Simulation summary

At the DFT-PBEsol level, AuAgBa2Sb2 in Pc (+0.5% uniaxial strain along [100]) shows a ΔE vs. the undeformed cell of 0.132 meV atom⁻¹ and an applied uniaxial stress (σ > 0 for tension) of 0.274 GPa.
At the DFT-PBEsol level, SnNiPd2 in P4/mmm shows a bulk modulus of 181 GPa.
According to DFT-HSE06, Ag2AuMg4 in R-3m has a computed energy band gap of 0.00 eV.
At the PET-OMAD-S (machine-learned potential) level, GaAlIn2As2Sb2 in Pm (-3% biaxial strain in the (001) plane) shows a ΔE vs. the undeformed cell of 15.82 meV atom⁻¹ and a mean biaxial stress (tension positive) of -2.963 GPa.
According to DFT-r2SCAN, YScAl4 in F-43m has a cell volume per atom of 19.1 Å3/atom.
At the DFT-HSE06 level, CsLiCd3O4 in Cm (remark: without LO-TO splitting) shows a highest-frequency Γ mode without LO–TO splitting of 518 cm^-1.
At the DFT-PBEsol level, CdMgGe2As4 in I-4 shows a second-order elastic constant C33 of 73.83 GPa, a second-order elastic constant C44 of 36.80 GPa, a ν_VRH of 0.302, a vL (polycrystal) of 4.395 km s⁻¹, a transverse sound velocity vt of the polycrystalline aggregate of 2.339 km s⁻¹ and a ΘD (elastic) of 267.0 K.
According to rev-vdW-DF2, SnSiGe2 in R3m (+1.5% biaxial strain in the (0001) plane) has a cell volume per atom of 26.3 Å3/atom.
At the mBJ level, AuYSe2 in R-3m shows a hole effective mass (harmonic mean over directions) of 0.501 m_0.
At the DFT-r2SCAN level, B5N2P2As in I-4m2 (at 7.5 GPa) shows a change in cell volume of -3.359 %.
According to LDA+U, AuFeF6 in R-3 has a max. atomic spin moment ms of 4.002 Bohr magnetons.
At the DFT (LDA) level, SnGe3 in R-3m shows a lowest q = 0 optical phonon frequency ν_opt (minus sign if imaginary) of 40.83 cm^-1.
At the DFT-r2SCAN level, InCdAsS in R3m shows a lowest q = 0 optical phonon frequency ν_opt (minus sign if imaginary) of 42.47 cm^-1.
According to DFT-PBEsol, Ti3NbSb2P2 in P3m1 (+3% uniaxial strain along [0001]) has an electronic density of states near the Fermi level (within about 0.2 eV) of 0.443 states/eV per atom, a ΔE vs. the undeformed cell of 6.425 meV atom⁻¹ and an applied uniaxial stress (σ > 0 for tension) of 3.823 GPa.
According to MACE-MPA-0 (machine-learned potential), Ca2PF in Pmmn has a cell volume per atom of 21.5 Å3/atom.
According to PET-OMAD-S (machine-learned potential), Zn4CdS4Se in R3m has a second-order elastic constant C44 of 24.45 GPa, a ν_VRH of 0.317, a vL (polycrystal) of 4.790 km s⁻¹, a transverse sound velocity vt of the polycrystalline aggregate of 2.478 km s⁻¹ and a ΘD (elastic) of 300.2 K.
At the DFT-r2SCAN level, PbSi7C2Ge6 in Imm2 (+1.6% uniaxial strain along [001]) shows an electronic density of states near the Fermi level (within about 0.4 eV) of 0.192 states/eV per atom, a ΔE vs. the undeformed cell of 1.326 meV atom⁻¹ and an applied uniaxial stress (σ > 0 for tension) of 1.481 GPa.
According to DFT-PBEsol, Ru3CaB2 in P6/mmm has an electronic density of states near the Fermi level (within about 0.2 eV) of 1.004 states/eV per atom, a G_VRH of 77.45 GPa, a Hill-averaged Young's modulus of 207.7 GPa, a second-order elastic constant C11 of 283.9 GPa, a second-order elastic constant C12 of 200.0 GPa and a second-order elastic constant C13 of 156.8 GPa.
According to r²SCAN+D3(BJ), BiSbAlS4Br in Cm (remark: without LO-TO splitting) has a highest-frequency Γ mode without LO–TO splitting of 369 cm^-1.
At the DFT (LDA) level, In4C2SSe in I-4 shows an E_f of 0.16 eV per atom.
At the DFT-PBEsol level, InLuB2O6 in R-3 shows a hole effective mass (harmonic mean over directions) of 1.477 m_0, a G_VRH of 69.08 GPa, a Hill-averaged Young's modulus of 181.2 GPa, a Γ-point frequency of the computational cell's topmost phonon branch of 1222 cm^-1, a mixing enthalpy with respect to R-3c LuBO3 and R-3c InBO3 of -0.762 meV atom⁻¹ and a ν_VRH of 0.312.
According to DFT-PBEsol, GaNiPd2 in P4/mmm has a cell volume per atom of 13.3 Å3/atom.
At the PET-OMat-S (machine-learned potential) level, CoTlF6 in R-3 shows a bulk modulus of 24 GPa.
At the DFT-HSE06 level, Co7Ir in Fm-3m (on the lattice of IrRh7) (remark: without LO-TO splitting) shows a highest-frequency Γ mode without LO–TO splitting of 251 cm^-1.
At the r²SCAN+D3(BJ) level, WNbSSe3 in P3m1 (-0.8% biaxial strain in the (0001) plane) shows a cell volume per atom of 20.3 Å3/atom.
At the vdW-DF level, AgV in P4/nmm (remark: doubtful) shows a mean carrier speed at the Fermi energy of 3.369 10⁵ m/s.
At the HSEsol level, AgZr4InC2 in P-6m2 shows a cell volume per atom of 17.4 Å3/atom.
At the DFT-PBEsol level, HfAgPtZn in I-4m2 (on the lattice of HfRhPtZn) shows a ρ(300 K) of 32.9 μΩ·cm.
According to HSE06+BSE, β-Si3N4 in P63/m (+1.5% biaxial strain in the (0001) plane, other dimensions held) has a binding energy of the lowest zero-momentum exciton of 0.426 eV and a BSE refractive index at 589 nm of 2.066. Experiment gives unstrained Si3N4 (β, P63/m) a refractive index of 2.05 (at 589 nm, least principal value). Experiment gives unstrained Si3N4 (γ (spinel type), Fd-3m) an exciton binding energy of 0.6 eV.
At the PET-OMAD-S (machine-learned potential) level, Ta3AlC in Cmcm (on the lattice of Ta3GaC) shows a lowest q = 0 optical phonon frequency ν_opt (minus sign if imaginary) of 89.59 cm^-1.
At the PET-OMat-S+D3(BJ) (machine-learned potential) level, MgIn2S4 in I-42m shows a bulk modulus of 35 GPa.
According to DFT-r2SCAN, Al4NAs3 in Amm2 (+1% biaxial strain in the (010) plane) (remark: without LO-TO splitting) has a highest-frequency Γ mode without LO–TO splitting of 555 cm^-1.